First-principles data

At the DFT-r2SCAN level, Ca2ScRuO6 (Fm-3m) (remark: not the ground state; without LO-TO splitting) shows an ω$_{max}$(Γ) of 878 cm⁻¹.
According to HSE06+D3(BJ), GaSe (C2/m, No. 12) (remark: without LO-TO splitting) has an ω$_{max}$(Γ) of 321 cm⁻¹. Experimentally, GaSe (ε, P-6m2) has a highest zone-centre phonon of 308 cm⁻¹ (298 K, A1' mode, Raman).